First-principles data

Mg(NO3)3 in Cc, (001) surface, ending in 3 O over O / r²SCAN / work function 8.03 eV
strontium ruthenium oxide (Sr7Ru6O21) in R3, (01-12)-oriented surface, terminated by O (out of SrO2), with Ru beneath / r²SCAN / work function 4.30 eV
erbium nickel boride (ErNi4B) in P6/mmm, (0001)-oriented surface, ErNi2-terminated, with 3 Ni beneath / r²SCAN / work function 4.34 eV
calcium zinc germanide (CaZnGe) in P6_3/mmc, (10-10)-oriented surface, ZnGe-terminated, with ZnGe beneath / r²SCAN / work function 4.79 eV